β-Si₃N₄ in #176, As at the N position, 6h N site, neutral, As relaxed off the site
functional: GGA-PBEsol
remark: its small supercell probably lowers the symmetry
distance from As to Si (the nearest Si among the neighbors of As and of its starting site): 2.19 Å
stretching force constant between As and Si (the nearest Si among the neighbors of As and of its starting site): 15.5 eV/Å²
distance from As to Si (the 2nd to 3rd nearest Si among the neighbors of As and of its starting site): 2.21 Å
stretching force constant between As and Si (the 2nd to 3rd nearest Si among the neighbors of As and of its starting site): 14.5 eV/Å²